DFT results

## BeCd₃Te₄ (I4̄2m, #121)
PET-MAD-S 1.6 (machine-learned potential) results
volume: 31 Å³ per atom

## Pt2Pd8MgInGe2 (I4/mmm), +1.2% biaxial strain in the (001) plane
BLYP results
density of states within about 0.4 eV of the Fermi level: 0.545 states/eV per atom

## Cd2Zn3Se5 (I-4m2), +1.2% biaxial strain in the (001) plane
DFT (LDA) results
computed smallest direct gap: 0.734 eV

## Ta₂PdNiSi₄ (Pm, #6)
DFT (r2SCAN) results
density of states within about 0.2 eV of the Fermi level: 0.382 states/eV per atom

## Ga₄Bi₂SeS (I4̄m2, #119)
SevenNet-0 (machine-learned potential) results
volume: 24 Å³ per atom

## Lu₃Cu₃SeS₅ (P31m, #157)
hybrid DFT (HSE06) results
lattice constant a: 6.767 Å
lattice constant c: 6.172 Å
density: 6.478 g/cm³
mean distance to the nearest neighbour: 2.411 Å
shortest distance from S to its first shell of neighbours: 2.301 Å
longest distance from S to its first shell of neighbours: 2.365 Å

## MgTl₂CdF₆ (P4/mmm, #123), at 3 GPa
GAM results
remark: doubtful
hole mass (harmonic mean over directions): 1.236 m_e

## CaGa₂Sb (P4/mmm, #123)
optPBE-vdW results
volume: 24 Å³ per atom